Computed values

Q: What does PBEsol give for MgMnTeO₆ (space group No. 149) (remark: not the ground state; without LO-TO splitting)?
A: The top zone-centre optical mode is 674 cm-1.

Q: What does HSE06+D3 give for C₈H₆Te₂ (space group No. 14)?
A: The computed min. direct gap is 2.852 eV.

Task: estimate the OFR2 result for YRuZn₄ (space group No. 216).
Answer: computed band-gap energy 0.00 eV

Q: What does rev-vdW-DF2 give for Al2TeSe (space group P-3m1)?
A: The cell volume per atom is 28.3 Å³ per atom.

Task: estimate the r²SCAN+D3(BJ) result for TaMo₄Se₁₀ (space group No. 1) (P = 3 GPa).
Answer: largest Ta–ligand distance in the first coordination shell 2.556 angstrom and relative change in volume ΔV/V0 -5.371 %

Task: estimate the PBEsol result for Pb2Ti4O9F2 (space group C2/m) (-1% biaxial strain in the (010) plane).
Answer: electron effective mass 1.68 mₑ

Q: What does PBEsol+DMFT give for NiWO4 (space group P2/c) (-2% biaxial strain in the (010) plane)?
A: The largest paramagnetic-state d-shell local moment at long times is 1.823 Bohr magnetons and the maximum instantaneous local moment of a d shell is 1.877 Bohr magnetons.

Q: What does vdW-DF2 give for Ca2TeF2 (space group P-3m1) (-1.5% biaxial strain in the (11-20) plane, other dimensions held)?
A: The strain energy is 4.407 meV per atom and the average of the two in-plane principal stresses (tension taken as positive) is -1.958 GPa.

Q: What does AM05 give for LaHf (space group No. 221)?
A: The E_f is 0.35 eV atom⁻¹.

Task: estimate the HSE06 result for Pb₅Hf₃Ti₂O₁₅ (space group No. 160) (P = 10 GPa).
Answer: cell volume per atom 12.7 Å³ per atom

Q: What does PBEsol give for Cu₂ScAlO₄ (space group No. 166)?
A: The electron effective mass is 0.65 mₑ.

Task: estimate the PET-OMat-S (machine-learned potential) result for SrRhGaO₆ (space group No. 149) (remark: without LO-TO splitting).
Answer: top zone-centre optical mode 594 cm-1